Computed values

Crystal & Space group & Method & Volume [Å^3/atom] \\
\hline
RuIr$_3$ & P6$_3$/mmc, no. 194 & r²SCAN & 14.1 \\